Computed values

Within HSE, interstitial tantalum in Ge-I is found to have a shortest Ta–Ge bond length, q = +2 of 2.50 Å, a shortest Ta–Ge bond length, q = +1 of 2.49 Å and a shortest Ta–Ge bond length, q = 0 of 2.49 Å.